Computed values

Compound, System, Theory, Remark, Result
amorphous In2O3 (a-In2O3), "O atom (bonded to 3 In at 2.04 to 2.17 Å) (the higher in coupling of 2 such), quenched structure 7, no defects", r2SCAN with semicore states, such values missed their lab check; a learned potential made the glass, quadrupole coupling C_Q of ¹⁷O 5.54 MHz
amorphous Ga-Zn oxide (Ga:Zn = 1:5), "O atom (bonded to 1 Ga and 3 Zn at 1.93 to 2.07 Å), defect-free, quenched sample 3", LAK on r2SCAN geometries, such values missed their lab check; a learned potential made the glass, quadrupole coupling C_Q of ¹⁷O -2.38 MHz
amorphous In-Ga-Zn-O (In:Ga:Zn = 2:1:3), "O atom (bonded to 2 In and 1 Zn; 3.10 Å from the defect) at an O vacancy (charge 0; the missing O was bonded to 1 In and 2 Zn; nearest metals Zn at 1.2 Å, In at 1.8 Å, Zn at 2.5 Å, Zn at 3.3 Å and Zn at 3.3 Å)", LAK on r2SCAN geometries, such values missed their lab check; a learned potential made the glass, quadrupole coupling C_Q of ¹⁷O 4.81 MHz
amorphous In-Ga-Zn oxide (In:Ga:Zn = 10:1:1), "O atom (bonded to 4 In; to 3 In without the defect; 3.80 Å from the defect) at an O vacancy with one H 2.1 Å away (charge -1; as H on metal; the missing O was bonded to 3 In and 1 Zn; the metals nearest to the vacant site are In at 1.6 Å, In at 1.8 Å, Zn at 2.4 Å, In at 2.8 Å and In at 3.5 Å)", HSE06 on r2SCAN geometries, "such values missed their lab check; a learned potential made the glass; it may ionize in a larger cell; metals trap two of the electrons, and in HSE06 such forms are almost never as stable as charge +1", quadrupole coupling C_Q of ¹⁷O 2.85 MHz
amorphous oxide of Ga and Zn in the atomic ratio 1:1, "O atom (bonded to 2 Ga and 1 Zn; 2.70 Å from the defect) at an O vacancy (charge 0; the missing O was bonded to 2 Ga and 1 Zn; nearest metals Ga at 1.2 Å, Ga at 1.6 Å, Zn at 2.1 Å, Zn at 2.8 Å and Ga at 3.2 Å)", HSE06 on r2SCAN geometries, "such values missed their lab check; a learned potential made the glass; the sign means little, as η is near 1", quadrupole coupling C_Q of ¹⁷O -4.43 MHz
amorphous In-Ga-Zn-O (In:Ga:Zn = 5:1:3), "O atom (bonded to 3 In and 1 Ga; to 1 In and 2 Ga without the defect; 2.55 Å from the defect) at interstitial H (charge -1; as H on metal; nearest metals Zn at 1.7 Å, Zn at 1.9 Å, In at 2.3 Å, Ga at 2.4 Å and Zn at 3.1 Å)", LAK on r2SCAN geometries, such values missed their lab check; a learned potential made the glass; usually not the lowest form at this charge, quadrupole coupling C_Q of ¹⁷O 3.07 MHz
amorphous In-Ga-Zn oxide (In:Ga:Zn = 2:1:1), "O atom (bonded to 4 In; 3.51 Å from the defect) at an O vacancy (charge +2; the missing O was bonded to 1 In and 2 Ga; nearest metals Ga at 1.7 Å, Ga at 2.2 Å, In at 2.3 Å, Zn at 3.1 Å and In at 3.3 Å)", HSE06 on r2SCAN geometries, such values missed their lab check; a learned potential made the glass; includes a lasting rearrangement of the glass, quadrupole coupling C_Q of ¹⁷O 2.69 MHz
amorphous In-Ga-Zn-O (In:Ga:Zn = 1:4:1), "O atom (bonded to 2 Ga and 1 Zn; 2.54 Å from the defect) at interstitial H (charge -1; as H on metal; nearest metals Ga at 1.7 Å, Ga at 1.8 Å, Ga at 2.7 Å, Ga at 2.9 Å and Zn at 3.2 Å)", r2SCAN meta-GGA, such values missed their lab check; a learned potential made the glass; usually not the lowest form at this charge, quadrupole coupling C_Q of ¹⁷O 5.38 MHz; field-gradient asymmetry η 0.76
amorphous oxide of Ga and Zn in the atomic ratio 2:1, "O atom (bonded to 1 Ga and 3 Zn at 1.90 to 2.03 Å), quenched structure 5, no defects", LAK on r2SCAN geometries, such values missed their lab check; a learned potential made the glass, quadrupole coupling C_Q of ¹⁷O 1.25 MHz
amorphous oxide of In and Ga in the atomic ratio 3:1, "O atom (bonded to 3 In and 1 Ga at 1.86 to 2.45 Å), quenched structure 7, no defects", LAK on r2SCAN geometries, such values missed their lab check; a learned potential made the glass, quadrupole coupling C_Q of ¹⁷O 2.32 MHz
amorphous oxide of In and Ga in the atomic ratio 2:1, "O atom (bonded to 2 In and 1 Ga; 3.58 Å from the defect) at an O vacancy (charge 0; the missing O was bonded to 1 In and 2 Ga; nearest metals In at 1.8 Å, Ga at 1.8 Å, Ga at 2.7 Å, Ga at 3.0 Å and In at 3.6 Å)", HSE06 on r2SCAN geometries, "such values missed their lab check; a learned potential made the glass; the structure isn't a minimum in HSE06; it may ionize in a larger cell; the sign means little, as η is near 1", quadrupole coupling C_Q of ¹⁷O 5.21 MHz
amorphous In-Zn oxide (In:Zn = 1:3), "O atom (bonded to 1 In and 3 Zn; to 1 In and 4 Zn without the defect; 2.77 Å from the defect) at an O vacancy holding one H (charge -1; as H on metal; the missing O was bonded to 1 In and 3 Zn; nearest metals In at 1.7 Å, Zn at 1.9 Å, Zn at 2.0 Å, Zn at 2.2 Å and Zn at 3.1 Å)", HSE06 on r2SCAN geometries, "such values missed their lab check; a learned potential made the glass; it may ionize in a larger cell; metals trap two of the electrons, and in HSE06 such forms are almost never as stable as charge +1", quadrupole coupling C_Q of ¹⁷O 2.86 MHz
amorphous oxide of In and Zn in the atomic ratio 2:1, "O atom (bonded to 2 In and 1 Zn; 3.42 Å from the defect) at interstitial H (charge -1; as a hydroxyl; nearest metals Zn at 2.2 Å, In at 2.3 Å, In at 2.4 Å, In at 2.6 Å and Zn at 2.7 Å)", LAK on r2SCAN geometries, "such values missed their lab check; a learned potential made the glass; it may ionize in a larger cell; metals trap two of the electrons, and in HSE06 such forms are almost never as stable as charge +1; includes a lasting rearrangement of the glass", quadrupole coupling C_Q of ¹⁷O 4.09 MHz
amorphous In-Ga-Zn-O (In:Ga:Zn = 3:1:1), "O atom (bonded to 2 In and 1 Ga at 1.82 to 2.09 Å), quenched structure 7, no defects", r2SCAN with semicore states, such values missed their lab check; a learned potential made the glass, quadrupole coupling C_Q of ¹⁷O 5.08 MHz
amorphous oxide of Ga and Zn in the atomic ratio 1:2, "O atom (bonded to 1 Ga and 3 Zn; 3.99 Å from the defect) at interstitial H (charge +1; as a hydroxyl; nearest metals Zn at 2.4 Å, Ga at 2.4 Å, Zn at 2.5 Å, Zn at 2.7 Å and Ga at 2.9 Å)", r2SCAN meta-GGA, such values missed their lab check; a learned potential made the glass, quadrupole coupling C_Q of ¹⁷O 1.83 MHz; field-gradient asymmetry η 0.52
amorphous In-Ga-Zn-O (In:Ga:Zn = 3:2:1), "O atom (bonded to 2 In and 1 Ga; 2.88 Å from the defect) at an O vacancy holding one H (charge +1; as H on metal; the missing O was bonded to 1 In, 1 Ga and 2 Zn; nearest metals Ga at 1.9 Å, Zn at 2.3 Å, In at 2.5 Å, Zn at 2.6 Å and Ga at 3.2 Å)", r2SCAN meta-GGA, such values missed their lab check; a learned potential made the glass; includes a lasting rearrangement of the glass, quadrupole coupling C_Q of ¹⁷O 3.50 MHz; field-gradient asymmetry η 0.78
amorphous oxide of In and Ga in the atomic ratio 1:5, "O atom (bonded to 1 In and 2 Ga at 1.83 to 2.19 Å), quenched structure 6, no defects", r2SCAN with semicore states, such values missed their lab check; a learned potential made the glass, quadrupole coupling C_Q of ¹⁷O 5.89 MHz
amorphous In-Ga-Zn-O (In:Ga:Zn = 1:3:6), "O atom (bonded to 4 Zn; 2.58 Å from the defect) at an O vacancy holding one H (charge -1; as H on metal; the missing O was bonded to 1 Ga and 3 Zn; nearest metals Zn at 1.5 Å, Ga at 1.7 Å, Zn at 2.0 Å, Zn at 2.3 Å and Ga at 3.4 Å)", LAK on r2SCAN geometries, "such values missed their lab check; a learned potential made the glass; metals trap two of the electrons, and in HSE06 such forms are almost never as stable as charge +1; the sign means little, as η is near 1", quadrupole coupling C_Q of ¹⁷O -2.51 MHz
amorphous In-Ga-Zn oxide (In:Ga:Zn = 5:1:6), "O atom (bonded to 2 In and 2 Zn at 1.93 to 2.27 Å), defect-free, quenched sample 7", r2SCAN with semicore states, such values missed their lab check; a learned potential made the glass, quadrupole coupling C_Q of ¹⁷O 2.13 MHz
amorphous Ga2O3 (a-Ga2O3), "O atom (bonded to 3 Ga; 3.05 Å from the defect) at interstitial H (charge -1; as H on metal; nearest metals Ga at 1.6 Å, Ga at 2.5 Å, Ga at 3.0 Å, Ga at 3.2 Å and Ga at 3.3 Å)", r2SCAN meta-GGA, such values missed their lab check; a learned potential made the glass; usually not the lowest form at this charge; includes a lasting rearrangement of the glass, quadrupole coupling C_Q of ¹⁷O 5.18 MHz; field-gradient asymmetry η 0.62
amorphous oxide of In and Zn in the atomic ratio 5:1, "O atom (bonded to 4 In; 3.58 Å from the defect) at interstitial H (charge -1; as a hydroxyl; nearest metals In at 2.6 Å, In at 3.0 Å, In at 3.0 Å, In at 3.3 Å and In at 3.3 Å)", HSE06 on r2SCAN geometries, "such values missed their lab check; a learned potential made the glass; the structure isn't a minimum in HSE06; it may ionize in a larger cell; metals trap two of the electrons, and in HSE06 such forms are almost never as stable as charge +1; includes a lasting rearrangement of the glass", quadrupole coupling C_Q of ¹⁷O 2.15 MHz
amorphous InGaZnO4 (a-InGaZnO4), "O atom (bonded to 2 In and 1 Zn; 3.52 Å from the defect) at an O vacancy with one H 3.5 Å away (charge -1; as H on metal; the missing O was bonded to 3 In and 1 Zn; the metals nearest to the vacant site are Zn at 1.5 Å, Zn at 1.7 Å, Zn at 1.8 Å, Zn at 2.4 Å and Zn at 3.2 Å)", HSE06 on r2SCAN geometries, "such values missed their lab check; a learned potential made the glass; metals trap two of the electrons, and in HSE06 such forms are almost never as stable as charge +1; includes a lasting rearrangement of the glass", quadrupole coupling C_Q of ¹⁷O 4.94 MHz
amorphous oxide of In and Zn in the atomic ratio 1:1, "O atom (bonded to 2 In and 1 Zn; 3.21 Å from the defect) at interstitial H (charge +1; as a hydroxyl; nearest metals Zn at 2.2 Å, In at 2.6 Å, In at 2.7 Å, In at 2.7 Å and In at 2.9 Å)", r2SCAN meta-GGA, such values missed their lab check; a learned potential made the glass, quadrupole coupling C_Q of ¹⁷O 2.67 MHz; field-gradient asymmetry η 0.71
amorphous In-Ga-Zn-O (In:Ga:Zn = 4:1:1), "O atom (bonded to 4 In at 2.11 to 2.54 Å), quenched structure 5, no defects", LAK on r2SCAN geometries, such values missed their lab check; a learned potential made the glass, quadrupole coupling C_Q of ¹⁷O 3.09 MHz